Within DFT (r2SCAN), the (110) surface plane of InPd2Th2 in P4/mbm (top layer Th, then 2 In) is found to have a work function φ of 3.41 eV.
The (001) surface plane of Al2PdRu in P4/mmm (top layer Al, then Ru) was studied in DFT (r2SCAN), where its work function φ equals 2.86 eV.